Calculated properties

| Compound | Space group | Method | Remark | Result |
|---|---|---|---|---|
| Ga4AlAs2N3 | No. 1 | DFT (r2SCAN) | - | formation energy -0.48 eV per atom |
| V4Rh4ZnIn3 | No. 107 | DFT (r2SCAN) | doubtful | density of states within about 0.4 eV of the Fermi level 0.724 states/eV per atom |